First-principles data

Crystal, Symmetry, Case, Functional, Remark, Result, experimental value
GeSe3Sn2, C2/c, -, PET-MAD-S 1.6 (machine-learned potential), -, highest zone-centre vibration of the computed cell 155.5 cm⁻¹; energy relative to the Immm order -4.145 meV/atom, -
MoNb2O6, P-31m, P-31m order with 33% unlike pairs, PET-OMAD-S (machine-learned potential), -, highest zone-centre vibration of the computed cell 749.6 cm⁻¹; energy relative to the P-31m order with 67% unlike pairs -100.7 meV/atom, -
NaLi2Ba3SbBi2, Cm, -, SevenNet-l3i5 (machine-learned potential), -, highest zone-centre vibration of the computed cell 233.8 cm⁻¹; energy relative to the Amm2 order 2.394 meV/atom, -
Cs2RbS2Se2Ta, P2, -, PET-OMat-S (machine-learned potential), -, highest zone-centre vibration of the computed cell 425.0 cm⁻¹; energy relative to the Fmm2 order -2.442 meV/atom, -
BrF2I3Rb2, Amm2, Amm2 order with 0% unlike pairs, PBEsol, -, highest zone-centre vibration of the computed cell 301.7 cm⁻¹; energy relative to the I4mm order 20.66 meV/atom, -
TiO2, I41/a, on the lattice of NbO2, PET-OMat-S (machine-learned potential), -, highest zone-centre vibration of the computed cell 749.4 cm⁻¹, -
HfMn2Cu3, P4/mmm, -, MACE-MPA-0 (machine-learned potential), -, highest zone-centre vibration of the computed cell 218.4 cm⁻¹, -
MnO, R-3m, -3.6% biaxial strain in the (0001) plane, LDA+U, -, "highest zone-centre vibration of the computed cell 525.7 cm⁻¹; largest spin moment on one atom 4.508 μB; energy relative to the unstrained cell 27.81 meV/atom; mean in-plane stress, positive in tension -11.99 GPa", "unstrained MnO (NaCl type, rhombohedrally distorted, R-3m): ordered moment 4.7 μB (for Mn)"
InO2Y, Pmmm, -, SevenNet-0 (machine-learned potential), -, highest zone-centre vibration of the computed cell 501.4 cm⁻¹, -
CsTlRuBr6, P42/mmc, -, PET-OMat-S (machine-learned potential), -, highest zone-centre vibration of the computed cell 226.2 cm⁻¹; energy relative to the F-43m order -1.751 meV/atom, -
F6Li2Te, P-31m, P-31m order with 33% unlike pairs, SevenNet-0 (machine-learned potential), doubtful: it relaxed to a cell whose proportions differ from the given one's by over 8%, highest zone-centre vibration of the computed cell 463.5 cm⁻¹; energy relative to the P-31m order with 67% unlike pairs 464.1 meV/atom, -
Ag2SSeTl2, I-4m2, -, MACE-MPA-0 (machine-learned potential), -, highest zone-centre vibration of the computed cell 190.0 cm⁻¹; energy relative to the P4mm order -0.010 meV/atom, -
MoN2Zn, P3m1, -, SevenNet-0 (machine-learned potential), -, highest zone-centre vibration of the computed cell 567.8 cm⁻¹; energy relative to the P63/mmc order 277.1 meV/atom, -
Pb4SSeTe2, C2, -, GFN1-xTB (tight binding), -, highest zone-centre vibration of the computed cell 257.0 cm⁻¹, -
BaIrNa2O4, I-4m2, -, SevenNet-0 (machine-learned potential), -, highest zone-centre vibration of the computed cell 688.8 cm⁻¹, -
AsAuZn, P-43m, -, MACE-MPA-0 (machine-learned potential), -, highest zone-centre vibration of the computed cell 151.9 cm⁻¹; energy relative to the F-43m order 31.32 meV/atom, -
KLiO4Se, Imm2, Imm2 order, MACE-MPA-0 (machine-learned potential), -, highest zone-centre vibration of the computed cell 928.8 cm⁻¹; energy relative to the F-43m order 196.8 meV/atom, -
BaCaMnO4, I4mm, -, MACE-MPA-0 (machine-learned potential), -, highest zone-centre vibration of the computed cell 539.8 cm⁻¹, -
Sr2TiPtO6, P4/mcc, -, MACE-MPA-0 (machine-learned potential), -, highest zone-centre vibration of the computed cell 731.6 cm⁻¹; energy relative to the I4/m order 37.01 meV/atom, -